Computed values

With DFT (r2SCAN), we obtain for Ag on Zn's site next to Sn on Zn's site in wurtzite ZnO (P63mc) (in its lowest form at each charge) (remark: not checked against measurements) a lowest principal value of the defect elastic dipole, q = +1, Fermi energy at the valence-band maximum (expansion positive) of 12.0 eV, a middle eigenvalue of the elastic dipole tensor, charge state +1, EF at the valence band maximum (positive for lattice expansion) of 19.0 eV and a maximum principal elastic dipole, charge +1, EF − E_VBM = 0 (positive for expansion) of 20.3 eV. With RPBE//r²SCAN+rVV10, we obtain for the etch step (*N)3SiF + HF(g) → (*N)2SiF2 + *NH (HF breaking the Si-N back bond, with a neighbouring group of the surface as the proton's relay) on β-Si3N4(10-10) with 4.5 × 10¹⁴ NH2/cm² and 4.5 × 10¹⁴ NH/cm² (1.32 nm² surface cell) (remark: not checked against measurements) an adsorption energy of the pre-reaction complex (negative if exothermic) of -0.60 eV, an E_rxn (product minus isolated reactants) of -0.02 eV and a product energy relative to the separated reactants at the best site found of -0.30 eV. Calculations on substitutional C on the O site plus added H near the a-SiO2/a-InGaZnO4 heterointerface (interface model 2) (1.7 Å deep in a-SiO2, measured from interface 1) with DFT (r2SCAN) (remark: one site in one model; includes a wider rearrangement of the stack; an unsure charge correction; not checked against measurements) yield a DFT reaction energy of passivation against H2 molecules, EF at mid-gap in amorphous InGaZnO4 (negative values exothermic) of -0.78 eV. Calculations on La on Hf's site next to La on Hf's site in HfSiO4 (I41/amd) (charge 0, spin 1, about C1 symmetry, nucleus: La with 8 O at 2.26 to 2.48 Å, part of the defect, 4.83 Å from the atom with the most spin) with hybrid DFT (HSE06) (remark: the defect's images may have set the spin's place) yield a Voronoi spin population of the atom of 0.012 electrons, an integrated s spin density inside the atomic PAW sphere of 0.002 electrons, a spin-up minus spin-down p occupation in the atom's PAW sphere of 0.020 electrons, a d-orbital spin population in the atom's PAW sphere of -0.010 electrons and a f-orbital spin population in the atom's PAW sphere of 0.001 electrons. Calculations on a defect pair of a B dopant on a Mg site and a Ti dopant on a Mg site (BMg–TiMg) in magnesium oxide (charge +2, spin 1/2, about C1 symmetry, nucleus: Ti with 6 O at 1.97 to 2.15 Å, part of the defect and with the most spin) with hybrid DFT (HSE06) (remark: transition-metal guests' couplings missed their lab check; much of the isotropic part may be the PAW potential's error; the orbital term is left out, and may be large) yield a ⁴⁷Ti hyperfine matrix eigenvalue with the smallest absolute value of 25.4 MHz, a ⁴⁷Ti hyperfine matrix eigenvalue with the second-largest absolute value of 27.2 MHz, a principal value of A(⁴⁷Ti) with the largest magnitude of 79.0 MHz and a core-polarization contribution to the ⁴⁷Ti isotropic hyperfine coupling of 60.1 MHz. Calculations on the reactant complex of the gas-phase oxidative addition Rh(C2H4)Cp + SiHCl3 → RhH(SiCl3)(C2H4)Cp (singlet) with ωB97M-V//ωB97X-D3(BJ) (remark: not checked against measurements) yield a 298 K enthalpy referenced to the isolated reactants of -57.9 kJ/mol. With DFT (r2SCAN), we obtain for Te on O's site in monoclinic ZrO2 (P21/c) (charge +2, on the O site with 3 Zr at 2.05 to 2.16 Å) (remark: such values missed their lab check) an initial-state ΔEB(O 1s), defective minus perfect crystal, for a single atom 3.4 Å from the defect centre (lower signed value of 2 site types there) of 0.38 eV, an initial-state O 1s core-level shift (CLS, binding-energy scale) from pristine bulk for one atom in the shell 3.4 Å from the defect center, higher in value of the shell's 2 site classes of 0.45 eV, an initial-state chemical shift of the oxygen 1s binding energy for one atom 3.5 Å from the centre of the defect, referenced to the perfect lattice of 0.13 eV, an initial-state chemical shift of the oxygen 1s binding energy for one atom 3.6 Å from the centre of the defect, referenced to the perfect lattice of 0.53 eV, an initial-state chemical shift of the oxygen 1s binding energy for one atom 4.3 Å from the centre of the defect, referenced to the perfect lattice of 0.68 eV and an initial-state chemical shift of the oxygen 1s binding energy for one atom 4.6 Å from the centre of the defect, referenced to the perfect lattice of 0.70 eV. Calculations on a Nb dopant on a Sr site (NbSr) in cubic strontium titanate (Pm-3m) with DFT (r2SCAN) yield a Bader charge on Nb for defect charge state q = +3 of 2.84 e and a Bader charge on Nb for defect charge state q = +2 of 2.43 e.